First-principles data

Task: estimate the HSE06 result for Y_{Al}-C_{Al} in alpha-alumina (in its lowest form at each charge) (remark: the supercell may bias an open shell's anisotropy; a charge isn't stable at this strain; not checked against measurements).
Answer: thermodynamic transition level ε(0/-1) relative to the valence band maximum under +2% biaxial strain in the (001) plane 4.578 eV

Q: What does rev-vdW-DF2 give for the reaction CH3CH2I* → CH2CH2I* + H* on Rh(111) precovered with 1.9 acac per nm² (1.57 nm² cell, acac: acetylacetonate)?
A: The dTS(C-H), breaking bond is 1.54 Å, the magnitude of the imaginary frequency at the transition state in the rigid-slab approximation is 889 cm-1, the net Bader charge of the adsorbate at the transition state is 0.19 e and the ZPE correction to Ea,fwd is -0.15 eV.

Task: estimate the rev-vdW-DF2 result for N2H4(ads) → NH2NH(ads) + H(ads) on Ir(211) at a NH precoverage of 9.1 nm⁻² (1.09 nm² cell) (remark: not checked against measurements; the layer rearranges into a higher form than its reference, and a lower one may exist).
Answer: energy change of the surface reaction, each species adsorbed on its own 0.39 eV

Q: What does r²SCAN+rVV10 give for C2H4 adsorbed on bare wurtzite ZnO(10-10) (coverage 0.75 per nm², intact)?
A: The deformation energy of the surface is 0.17 eV, the deformation energy of the adsorbate is 0.02 eV, the interaction energy between the deformed adsorbate and the deformed surface is -1.05 eV, the adsorption energy contribution from nonlocal vdW correlation is -0.20 eV, the change in zero-point energy upon adsorption is 0.06 eV and the highest harmonic wavenumber of the adsorbate is 3213 cm-1.

Task: estimate the transition-state theory on rev-vdW-DF2//r²SCAN+rVV10 result for the reaction O-SiH2(NEt2)* + NH3 → O-SiH(NH2)(NEt2)* + H2 (co-reactant's ligand exchange; following O-H* + SiH2(NEt2)2 → O-SiH2(NEt2)* + HNEt2; the grafted Si is bonded to one O of the surface) on low-cristobalite SiO2(101) carrying 4.9 single (Q³) SiOH groups per 100 Å² (1.63 nm² cell) (remark: r2SCAN+rVV10 missed its lab check on barriers; a higher saddle may lie on the way).
Answer: log10 of the pseudo-first-order rate constant (s⁻¹) for reaction of a free site with the gas at 1 Torr and 100 °C -7.8, log10 of the pseudo-first-order rate constant (s⁻¹) for reaction of a free site with the gas at 1 Torr and 200 °C -5.8, log10 of the pseudo-first-order rate constant (s⁻¹) for reaction of a free site with the gas at 1 Torr and 300 °C -4.5, log10 of the pseudo-first-order rate constant (s⁻¹) for reaction of a free site with the gas at 1 Torr and 400 °C -3.6, decadic logarithm of the unimolecular rate constant (s⁻¹) for reaction of the adsorbed complex at 100 °C -5.2 and decadic logarithm of the unimolecular rate constant (s⁻¹) for reaction of the adsorbed complex at 200 °C -1.7

Q: What does PBEsol on HSE06 geometries give for V_{Y}-F_{O} in cubic yttrium oxide (charge -1, spin 1/2, on the Y site with 6 O at a mean 2.28 Å, about C1 symmetry, nucleus: Y with 6 O at 2.11 to 2.40 Å, 2.4 Å from the atom with the most spin) (remark: this charge is never the stable one)?
A: The spin density integrated over the atom's Voronoi cell is -0.006 electrons.

Q: What does HSE06 give for Mn on Ga's site in Ga7AlAs8 in F-43m (an ordered alloy, on the 4a site with 4 As neighbours at a mean 2.46 Å)?
A: The Mn–As nearest-neighbour bond length for charge 0 is 2.49 Å, the magnitude of the Mn displacement from its lattice site for defect charge 0 is 0.04 Å, the Mn–As nearest-neighbour bond length for charge -1 is 2.50 Å and the magnitude of the Mn displacement from its lattice site for defect charge -1 is 0.03 Å.

Task: estimate the HSE06 result for Ar_{i} in Al7BN8 in Cm (an ordered alloy) (remark: the carriers may be the host's own; a lower state may be missing; the guest may have taken a host atom's site; the host's gap may be too narrow; this method missed its lab check).
Answer: transition level ε(3+/2+) measured from the VBM 1.07 eV, transition level ε(3+/2+) measured down from the CBM 3.97 eV, transition level ε(2+/0) measured from the VBM 2.44 eV and transition level ε(2+/0) measured down from the CBM 2.60 eV

Q: What does r²SCAN with semicore states give for a Ga atom (bonded to 4 O at 1.80 to 1.92 Å) in amorphous In-Ga-Zn oxide (In:Ga:Zn = 1:4:1) (defect-free, quenched sample 4) (remark: such values missed their lab check; a learned potential made the glass)?
A: The ⁷¹Ga quadrupolar coupling constant C_Q is -21.3 MHz.

Q: What does r²SCAN give for the bound O–vacancy pair, with the vacancy on the N site, in Ti2CN in I4_1/amd (O next to 6 Ti, including the vacancy's formation, O taken from H2O with release of H2, removed N referred to the pure element) (remark: not checked against measurements)?
A: The dissolution energy neglecting zero-point vibrations is 0.52 eV and the heat of solution with zero-point correction is 0.28 eV.

Q: What does ωB97M-V//ωB97X-D3(BJ) give for the product complex of the gas-phase abstraction RuCl2(CO)3 + SiCl3 → RuCl(CO)3 + SiCl4 (doublet) (remark: not checked against measurements)?
A: The relative enthalpy ΔH at 298 K (isolated reactants taken as zero) is -206.5 kJ/mol.

Q: What does r²SCAN-D4//ωB97X-D3(BJ) give for gaseous Mo(vtms)(CO)4 (name: tetracarbonyl(vinyltrimethylsilane)molybdenum) (remark: not checked against measurements)?
A: The VDE of the anion is 2.20 eV.

Task: estimate the HSE06+D3(BJ)//r²SCAN+rVV10 result for the Au adatom on single-layer 1T-ZrS2 (remark: the same calculation in r2SCAN+rVV10 missed its lab check on metal adatoms; the program warned about an electronic state; may depend on the cell and k-mesh).
Answer: Eb of the adatom relative to the free atom (negative = bound) -1.478 eV

Task: estimate the HISS result for near-interface N vacancy in SiO2/GaN(1-100) (1.7 Å into the GaN from interface 1, at a site bonded to 4 Ga) (remark: one site in one model; shallow levels aren't counted; the defect moves or rebonds away from this site; includes a wider rearrangement of the stack; its rebonding leaves an atom further out short of a bond).
Answer: equilibrium charge state with EF = E_VBM of GaN 3 e and favored charge state under n-type-limit conditions, EF = EC of GaN -1 e

Q: What does HSE06-D3(BJ)//r²SCAN+rVV10 give for the reaction O-H* + O-Ti(OiPr)3* → (O)2Ti(OiPr)2* + iPrOH (later ligand exchange; following O-H* + Ti(OiPr)4 → O-Ti(OiPr)3* + iPrOH; the grafted Ti is bonded to two O and one OH of the surface) on hydroxylated monoclinic HfO2(001) surface bearing 7.6 bridging OH per nm² (1.06 nm² cell)?
A: The theoretical thin-slab Eg including surface states prior to reaction is 5.36 eV, the pre-reaction HOMO level of the slab relative to E_vac is -6.94 eV, the E_LUMO − E_vac of the slab before reaction is -1.58 eV, the theoretical band gap of the thin slab after the reaction step (surface states included, any gas-phase product removed) is 4.95 eV, the highest occupied level of the slab relative to the vacuum level after the reaction and removal of any gaseous product is -6.88 eV and the energy of the slab's lowest unoccupied state relative to the vacuum level after reaction and removal of any gas-phase product is -1.93 eV.

Q: What does binary-encounter-Bethe (BEB) theory on G0W0 levels//ωB97X-D3(BJ) give for gaseous BiI3 (name: bismuth triiodide) (remark: not checked against measurements)?
A: The electron energy at which the ionization cross section peaks is 50 eV.

Q: What does HSE06+D3(BJ)//r²SCAN+rVV10 give for Pd6 adsorbed on single-layer 1T-SnS2 (unreacted with the surface) (remark: the same calculation in r2SCAN+rVV10 missed its lab check; a larger cell may hold a lower, longer shape; rests on an intact structure that is metastable against reacting with the surface; the flat form isn't level)?
A: The relative energy of the upright or heaped isomer with respect to the flat-lying isomer is 1.09 eV.

Q: What does r²SCAN+rVV10 give for a C atom (bonded to H and 2 C; one of 2 alike) of adsorbed MgCp2 (with a ligand detached from its metal) on bare NiSi(010), in the setting Pnma, whose b is the shortest axis (coverage 0.89 per nm²) (remark: the thin slab distorts; the surface is metastable, as it has a lower form; partly dissociated, with a bond stretched by over 18%; at best metastable, as a reacted form is lower)?
A: The bond distance R(C–H) is 1.08 Å, the lower end of the C–C bond-length range is 1.37 Å, the largest bond length d(C–C) is 1.44 Å and the height above the topmost non-hydrogen atom of the adsorbate-free surface is 3.2 Å.

Q: What does RPBE on r²SCAN geometries give for palladium diffusing by the vacancy mechanism in titanium disilicide in Cmcm (on Ti's site, paired with a vacancy of Ti, axes a < c < b) (remark: not checked against measurements)?
A: The solute–vacancy binding enthalpy at 0 K (positive when the pair is bound) is 0.18 eV.

Task: estimate the r²SCAN on r²SCAN+rVV10 geometries result for the reaction Al-O + H2 → Al-H + H-O of one molecule with one Al-O bond in amorphous HfAl2O5 network (at one 1.82 Å bond picked as typical, with the attacked Al bonded to 5 O, and the leaving O to 3 Al at angles of 98° and 132° to the bond) (remark: barely checked against measurements; a learned potential made the glass; other bonds change too; probably about 0.2 eV too low, to judge by coupled cluster on molecules; the search is unsure in glasses with a metal; the attacked bond doesn't fully break).
Answer: TS energy (relative to the isolated molecule and bare glass) 2.70 eV and barrier to reaction from the molecule's energetically most favourable state beside the bond 1.45 eV

Task: estimate the r²SCAN result for an In atom (bonded to 6 O; 3.73 Å from the defect) at an O vacancy (charge +2; the missing O was bonded to 1 In and 2 Zn; nearest metals Zn at 2.0 Å, In at 2.0 Å, Zn at 2.1 Å, Ga at 3.5 Å and In at 3.7 Å) in amorphous In-Ga-Zn-O (In:Ga:Zn = 1:2:1) (remark: not checked against measurements; a learned potential made the glass; includes a lasting rearrangement of the glass; without the cell's charged background, about 0.2 eV higher per unit of positive charge; with the core hole its sign may differ).
Answer: In 1s XPS binding energy shift (initial-state approximation) referenced to the mean of all In sites in the defect-free film 0.03 eV and initial-state In 1s core-level binding energy shift relative to the same atom in the defect-free structure 0.46 eV

Task: estimate the PBEsol result for the band of the N-H stretch of NH bonded to two Mo and N (one mode per cell) at the reacting site after the step N2H4 → NHNH2* + H* (N2H4 dissociates at a bond to H) on uncovered (110) face of molybdenum (1.1 nm² cell) (remark: the product may have lower forms).
Answer: mean internuclear distance r of the bonds taking part in the stretch 1.029 Å

Task: estimate the HSE06 on r²SCAN+rVV10 geometries result for tetragonal (P42/nmc) HfO2 with Ho on 6.25% of the cation sites and compensating vacancies on 1.56% of the O sites (stress-free, one quasi-random Hf30Ho2O63 cell) (remark: not checked against measurements; 4f levels left out).
Answer: energy of the highest filled state with respect to the polar Pca2_1 phase's, with the anions as the alignment reference -0.10 eV and conduction band minimum relative to that of the polar Pca21 phase (aligned at the anions) 1.06 eV

Q: What does rev-vdW-DF2 give for BH2 on B-precovered Ru(0001) (23.6 B/nm²) (1.02 nm² cell) (remark: the layer has a lower arrangement that the search missed; the search may have missed a lower arrangement of the layer)?
A: The sum of net atomic Bader charges over the adsorbate is 0.24 e, the change in surface work function after adsorption is 0.19 eV and the highest harmonic vibrational frequency of the adsorbate is 2545 cm-1.

Q: What does ωB97M-V/SMD//B3LYP-D4 give for the aqueous cleavage of the Si-Si bond of Si(OH)3-SiH2BH3⁻ (a cluster model of boron-doped silicon) by water (3 further explicit waters, in pure water, an alternative to the lowest path found, direct path with no adduct) (remark: this method missed its lab check)?
A: The ΔG‡ at 25 °C (maximum rise in G from the reactants or any prior minimum) is 164.8 kJ/mol.

Q: What does HSE06 give for tetragonal P42/nmc ZrO2 with Ho substituting 12.5% of the cation sites and charge-compensating vacancies on 3.12% of the O sites (stress-free, one quasi-random Zr28Ho4O62 cell) (remark: not checked against measurements; 4f levels left out)?
A: The theoretical energy band gap (counting any defect levels) is 5.6 eV.

Task: estimate the CCSD(T)//ωB97X-D3(BJ) result for the gas-phase dissociative ionization e⁻ + CuCl(thf) → CuCl + THF⁺ + 2 e⁻ (thf: tetrahydrofuran) (remark: not checked against measurements).
Answer: thermodynamic threshold energy at 0 K 11.09 eV

Q: What does r²SCAN give for V_{O}-N_{O} in hexagonal lanthanum oxide in P-3m1 (charge -1, at a 4-fold site of O and a 6-fold site of O, Cs symmetry, atom: the defect's N, with 4 La as neighbours)?
A: The ωE (stiffest axis, all other atoms clamped) is 485 cm-1, the middle principal Einstein frequency of the atom with the rest of the lattice held fixed is 473 cm-1 and the Einstein wavenumber along the softest principal axis (all other atoms fixed) is 412 cm-1.

Task: estimate the LAK on r²SCAN geometries result for an H atom (neighbours Zn at 1.66 Å (which has 3 O), Zn at 1.67 Å (3 O); nearest O at 2.72 and 2.85 Å) at an O vacancy holding one H (charge 0; as H on metal; the missing O was bonded to 4 Zn; nearest metals Zn at 1.9 Å, Zn at 2.1 Å, Zn at 2.1 Å, Zn at 2.7 Å and Zn at 3.3 Å) in In-Zn-O in the amorphous phase (In:Zn at. ratio 1:3) (remark: a learned potential made the glass; the structure isn't a minimum in HSE06; it may ionize in a larger cell; this form is never the stable one in HSE06).
Answer: s contribution to the local spin moment in the PAW sphere 0.002 electrons

Task: estimate the r²SCAN with HSE06 band edges result for B on O's site in Aurivillius-phase SrBi2Ta2O9 in Cmc21 (on the 8b site with 1 Ta neighbours at a mean 1.89 Å, in the growth that favours it most, with chemical potentials relative to the elements of -3.26 eV for B and -2.25 eV for O) (remark: an unsure finite-size correction; a lower state may be missing; not checked against measurements).
Answer: formation energy at the VBM for charge state +5 -10.65 eV and E_form (EF at midgap) -1.23 eV

Task: estimate the transition-state theory with Eckart tunneling on ωB97M-V//ωB97X-D3(BJ) result for the gas-phase protolysis Ru(CH3)Cp(CO)2 + HCOOH → Ru(HCOO)Cp(CO)2 + CH4 (remark: this method missed its lab check on rates; one step's saddle wasn't found in DFT).
Answer: log₁₀ of the rate coefficient in cm³ molecule⁻¹ s⁻¹ at 100 °C in the high-pressure limit -29.3, log₁₀ of the rate coefficient in cm³ molecule⁻¹ s⁻¹ at 200 °C in the high-pressure limit -26.2, log₁₀ of the rate coefficient in cm³ molecule⁻¹ s⁻¹ at 300 °C in the high-pressure limit -24.1 and log₁₀ of the rate coefficient in cm³ molecule⁻¹ s⁻¹ at 400 °C in the high-pressure limit -22.6

Q: What does LDA give for an antiparallel bilayer of CdI2-type ZnBr2 on SnS2 sliding from AbC AcB to AbC BaC stacking (sites lettered from the bottom, anions in capitals, strained to a common lattice) (remark: not checked against measurements)?
A: The lattice constant is 3.633 Å, the change in the vacuum-to-vacuum electric potential difference, top minus bottom is -29.0 mV, the switchable out-of-plane polarization P_2D (half the absolute change in dipole per area) is 0.129 pC/m, the interlayer sliding barrier, starting from the AbC AcB stacking is 14.59 meV per unit cell, the sliding barrier per area out of AbC AcB stacking is 1.276 meV/Å^2 and the interlayer sliding barrier, starting from the AbC BaC stacking is 12.69 meV per unit cell.